Simulation summary

Formula & Space group & Theory & Result \\
\hline
Ga$_{2}$In$_{2}$IrCa & Pmma & r2SCAN & magnitude of the In quadrupole coupling constant 150 MHz; highest zero-field quadrupole resonance frequency of the In nuclei 24.9 MHz \\
ZnBiF$_{5}$ & C2/c & r2SCAN & magnitude of the Zn quadrupole coupling constant 14.3 MHz; highest zero-field quadrupole resonance frequency of the Zn nuclei 3.86 MHz \\
PdRh$_{3}$Ca$_{2}$Ge$_{4}$ & P-4m2 & r2SCAN & magnitude of the Pd quadrupole coupling constant 74.2 MHz; highest zero-field quadrupole resonance frequency of the Pd nuclei 22.3 MHz \\
GaPd$_{14}$Ge & Amm2 & r2SCAN & magnitude of the Ge quadrupole coupling constant 29.4 MHz; highest zero-field quadrupole resonance frequency of the Ge nuclei 4.90 MHz \\
Mn3GaN & Pm-3m & r2SCAN & magnitude of the Ga quadrupole coupling constant 4.76 MHz; highest zero-field quadrupole resonance frequency of the Ga nuclei 2.38 MHz; V$_{zz}$ at the N nucleus -0.06 ×10²¹ V/m²; nitrogen electric field gradient (EFG) asymmetry parameter 0.00; magnitude of the N quadrupole coupling constant 0.031 MHz; highest zero-field quadrupole resonance frequency of the N nuclei 0.023 MHz \\
GaIn$_{4}$Au$_{3}$Sr$_{2}$ & P-4m2 & r2SCAN & magnitude of the Ga quadrupole coupling constant 23.0 MHz; highest zero-field quadrupole resonance frequency of the Ga nuclei 11.5 MHz \\
Mo$_{2}$V$_{2}$Ta & R-3m & r2SCAN & magnitude of the V quadrupole coupling constant 0.379 MHz; highest zero-field quadrupole resonance frequency of the V nuclei 0.081 MHz; V$_{zz}$ at the Mo nucleus -2.53 ×10²¹ V/m²; molybdenum electric field gradient (EFG) asymmetry parameter 0.00; magnitude of the Mo quadrupole coupling constant 1.35 MHz; highest zero-field quadrupole resonance frequency of the Mo nuclei 0.404 MHz \\
CsMgScSe3 & P21/m & r²SCAN+rVV10 & magnitude of the Mg quadrupole coupling constant 4.02 MHz; highest zero-field quadrupole resonance frequency of the Mg nuclei 1.08 MHz; V$_{zz}$ at the Sc nucleus 1.17 ×10²¹ V/m²; scandium electric field gradient (EFG) asymmetry parameter 0.81; magnitude of the Sc quadrupole coupling constant 6.22 MHz; highest zero-field quadrupole resonance frequency of the Sc nuclei 1.24 MHz \\